Simulation summary

crystal & theory & remark & result \\
\hline
interstitial H in amorphous In-Zn-O with an In/Zn atomic ratio of 5/1 & DFT (r2SCAN) & a learned potential made the glass; not checked against measurements; leaves out levels buried in the valence band; some of its traps are shallow in r2SCAN, and may ionise in a larger cell & standard deviation over sites of the filled Kohn-Sham defect level (charge -1, as a hydroxyl beside two trapped electrons) 0.22 eV \\
substitutional hydrogen on an oxygen site (H_O) in amorphous InGaZnO$_4$ & hybrid DFT (HSE06) & a learned potential made the glass; not checked against measurements; leaves out levels buried in the valence band; some of its traps are shallow in r2SCAN, and may ionise in a larger cell & std. dev. over sites of the occupied defect KS level, charge -1 0.42 eV \\
interstitial H in amorphous In-Ga-Zn oxide (In:Ga:Zn = 3:1:2) & HSE06 (relaxed in HSE06) & a learned potential made the glass; not checked against measurements; leaves out levels buried in the valence band; some of its traps are shallow in r2SCAN, and may ionise in a larger cell & standard deviation over sites of the filled Kohn-Sham defect level (charge -1, as a hydroxyl beside two trapped electrons) 0.29 eV \\
hydrogen interstitial (H_i) in a-In-Ga-Zn-O with In:Ga:Zn = 5:1:3 & HSE06 (relaxed in HSE06) & a learned potential made the glass; not checked against measurements; leaves out levels buried in the valence band; some of its traps are shallow in r2SCAN, and may ionise in a larger cell & standard deviation over sites of the filled Kohn-Sham defect level (charge -1, as a hydroxyl beside two trapped electrons) 0.24 eV \\
interstitial H in amorphous In-Zn-O with an In/Zn atomic ratio of 1/2 & DFT (r2SCAN) & a learned potential made the glass; not checked against measurements; leaves out levels buried in the valence band; some of its traps are shallow in r2SCAN, and may ionise in a larger cell & standard deviation over sites of the filled Kohn-Sham defect level (charge -1, as a hydroxyl beside two trapped electrons) 0.32 eV \\
V_O in amorphous Ga-Zn-O (Ga:Zn = 5:1 at. ratio) & hybrid DFT (HSE06) & a learned potential made the glass; probably too shallow; leaves out levels buried in the valence band & std. dev. over sites of the occupied defect KS level, charge 0 0.33 eV \\
hydrogen interstitial (H_i) in a-In-Ga-Zn-O with In:Ga:Zn = 2:1:3 & HISS & a learned potential made the glass; not checked against measurements; leaves out levels buried in the valence band; some of its traps are shallow in r2SCAN, and may ionise in a larger cell & standard deviation over sites of the filled Kohn-Sham defect level (charge -1, as a hydroxyl beside two trapped electrons) 0.58 eV \\
V_O+H complex in a-InZnO with In:Zn = 1:3 & HISS & a learned potential made the glass; not checked against measurements; leaves out levels buried in the valence band; some of its traps are shallow in r2SCAN, and may ionise in a larger cell & std. dev. over sites of the occupied defect KS level, charge -1 0.32 eV \\
hydrogen interstitial (H_i) in a-In-Ga-Zn-O with In:Ga:Zn = 2:1:1 & hybrid DFT (HSE06) & a learned potential made the glass; not checked against measurements; leaves out levels buried in the valence band; some of its traps are shallow in r2SCAN, and may ionise in a larger cell & standard deviation over sites of the filled Kohn-Sham defect level (charge -1, as a hydroxyl beside two trapped electrons) 0.43 eV \\
interstitial H in amorphous Ga-Zn oxide (Ga:Zn = 2:1) & HSE06 (relaxed in HSE06) & a learned potential made the glass; not checked against measurements; leaves out levels buried in the valence band; some of its traps are shallow in r2SCAN, and may ionise in a larger cell & standard deviation over sites of the filled Kohn-Sham defect level (charge -1, as a hydroxyl beside two trapped electrons) 0.43 eV \\
substitutional hydrogen on an oxygen site, H_O, in amorphous indium gallium zinc oxide (In:Ga:Zn = 1:3:6) & HISS & a learned potential made the glass; not checked against measurements; leaves out levels buried in the valence band; some of its traps are shallow in r2SCAN, and may ionise in a larger cell & std. dev. over sites of the occupied defect KS level, charge -1 0.54 eV \\
substitutional hydrogen on an oxygen site, H_O, in amorphous indium gallium zinc oxide (In:Ga:Zn = 1:1:4) & HISS & a learned potential made the glass; not checked against measurements; leaves out levels buried in the valence band; some of its traps are shallow in r2SCAN, and may ionise in a larger cell & std. dev. over sites of the occupied defect KS level, charge -1 0.52 eV \\
missing oxygen atom in amorphous In-Ga-Zn oxide with In, Ga and Zn in the atomic ratio 1:4:1 & DFT (r2SCAN) & a learned potential made the glass; probably too shallow; leaves out levels buried in the valence band; some of its traps are shallow in r2SCAN, and may ionise in a larger cell & std. dev. over sites of the occupied defect KS level, charge 0 0.34 eV \\